First-principles data

When NbLi3S3Se in R3m, rhombohedral is calculated with GGA-PBEsol, the calculated Eg is 2.63 eV.